First-principles data

| crystal | method | energy relative to the initial configuration [eV] |
|---|---|---|
| Si: the Si(001) surface with 2 F and 1 O added, structure 51a699 | PBEsol | -4.40 |